Simulation summary

ZnP2 (001) [P4_32_12] on Ar (100) [Fm-3m] by r2SCAN+rVV10 → work of separation (WoS) 0.143 J m-2, shortest interatomic distance across the interface 3.79 Å, interface dipole (ID) 0.172 eV
HfSiS/1L α-In2Se3 (tetrahedral In down) by r2SCAN+rVV10 → ideal work of separation (unrelaxed) 0.292 J m-2, sheet-to-surface distance 3.12 Å, contact work function 4.71 eV, change in E_vac after adding the 2D layer 1.28 eV
W (111) [Pm-3n] on YSi2 (11-20) [P6/mmm] by r2SCAN+rVV10 → work of separation (WoS) 4.26 J m-2, shortest interatomic distance across the interface 2.52 Å, contact potential difference (CPD) 0.817 eV
Mo0.25W0.75Te2/GaS heterobilayer by r2SCAN+rVV10 → Eb 14.5 meV/Å^2, separation between the two sheets 3.73 Å, interfacial dipole shift 0.0265 eV
Al with Bi in solid solution (550 K) by r²SCAN → grain boundary segregation free energy -1.08 eV, segregation energy at the most favorable site -1.46 eV, change in crystal volume due to one solute atom 19.3 Å^3
Mg2Sn (111) [Fm-3m] on Si2CN4 (100) [Aea2] by r2SCAN+rVV10 → work of separation (WoS) 1.02 J m-2, shortest interatomic distance across the interface 1.98 Å, interface dipole (ID) -1.37 eV
BAs (110) [F-43m] on ZnS (110) [F-43m] by r2SCAN+rVV10 → work of separation (WoS) 0.655 J m-2, shortest interatomic distance across the interface 1.95 Å, interface dipole (ID) 0.357 eV
Ag (110) [Fm-3m] on Ag2BaSnS4 (001) [I222], coincidence cell 2 by r2SCAN+rVV10 → shortest interatomic distance across the interface 2.57 Å, interface dipole (ID) -0.252 eV
P63/mmc Mg(10-10) on I4/m Ga2Te5(121), fit 3 by r2SCAN+rVV10 → shortest interatomic distance across the interface 2.74 Å, interface dipole (ID) -1.03 eV
TlInS2 (0001) [P6_3/mmc]/NaF (100) [Fm-3m] by r2SCAN+rVV10 with HSE06 band edges → valence band offset Ev(TlInS2) − Ev(NaF) 4.13 eV, conduction band offset Ec(TlInS2) − Ec(NaF) -3.93 eV
Au/InAlAs2 (110) interface by r²SCAN → interfacial energy γ 0.486 J m-2
Sc4C3 (100) [I-43d] on LaAlO3 (100) [Pm-3m], coincidence cell 2 by r2SCAN+rVV10 → work of separation (WoS) 2.33 J m-2, shortest interatomic distance across the interface 2.10 Å, interface dipole (ID) 2.19 eV
Ba3MgNb2O9 (01-11) [P-3m1]/AuBr (001) [P4_2/ncm] by r2SCAN+rVV10 with HSE06 band edges → valence band offset Ev(Ba3MgNb2O9) − Ev(AuBr) -0.429 eV, conduction band offset Ec(Ba3MgNb2O9) − Ec(AuBr) 1.33 eV
Ga2AsP (001) [P-4m2] [zincblende (100)]/La2Sn2O7 (100) [Fd-3m] by r2SCAN+rVV10 with HSE06 band edges → valence band offset Ev(Ga2AsP) − Ev(La2Sn2O7) 3.04 eV, conduction band offset Ec(Ga2AsP) − Ec(La2Sn2O7) 0.362 eV
Li (100) [Im-3m] on YSb (100) [Fm-3m], coincidence cell 2 by r2SCAN+rVV10 → work of separation (WoS) 1.04 J m-2, shortest interatomic distance across the interface 2.67 Å, contact potential difference (CPD) -1.00 eV
SnTe (110) [Fm-3m] on MoO3 (100) [Pnma] by r2SCAN+rVV10 → work of separation (WoS) 0.341 J m-2, shortest interatomic distance across the interface 2.39 Å, interface dipole (ID) -1.85 eV
L1₀-ordered AgAu, (101) facet by r²SCAN → E_surf 0.9 J m-2
I-42m Cu2CdGeSe4(001) on F-43m AlAs(110), fit 2 by r2SCAN+rVV10 → work of separation (WoS) 0.416 J m-2, shortest interatomic distance across the interface 2.37 Å, interface dipole (ID) 0.204 eV
HfNCl/MoS2 heterobilayer by r2SCAN+rVV10 with HSE06 band edges (remark: this method failed a lab check: barrier for holes) → valence band offset Ev(MoS2) − Ev(HfNCl) 1.22 eV
Mg2NF (001) [I4_1/amd]/InP (100) [F-43m] by r2SCAN+rVV10 with HSE06 band edges → valence band offset Ev(Mg2NF) − Ev(InP) -0.981 eV, conduction band offset Ec(Mg2NF) − Ec(InP) 1.31 eV
Ru (0001) [P6_3/mmc] on Ba3P2O8 (0001) [R-3m] by r2SCAN+rVV10 → shortest interatomic distance across the interface 2.63 Å, interface dipole (ID) 3.87 eV
MgB9N (0001) [R-3m]/PdF4 (100) [Fdd2] by r2SCAN+rVV10 with HSE06 band edges → valence band offset Ev(MgB9N) − Ev(PdF4) 0.995 eV, conduction band offset Ec(MgB9N) − Ec(PdF4) 0.393 eV
RbSmO2 (10-14) [R-3m] on Al2O3 (11-23) [R-3c] by r2SCAN+rVV10 → work of separation (WoS) 1.90 J m-2, shortest interatomic distance across the interface 1.74 Å, interface dipole (ID) -2.47 eV
LaGaO3 (001) [Pnma] on Gd2O3 (110) [Ia-3] by r2SCAN+rVV10 → work of separation (WoS) 1.86 J m-2, shortest interatomic distance across the interface 2.24 Å, interface dipole (ID) 1.75 eV